Calculated properties

rVV10 predicts that Pd2Se3 (R-3m, No. 166) has a bulk modulus of 72 GPa.
MACE-MPA-0+D3(BJ) (machine-learned potential) gives C4H5NO4S (P-1, No. 2) a bulk modulus of 20 GPa.